Computed values

Q: What does RPBE//rev-vdW-DF2 give for CCHCHCO* dissociation to CCHCHC* + O* at the (111) surface of platinum (remark: not checked against measurements)?
A: The ΔE_rxn (species adsorbed separately) is 1.40 eV.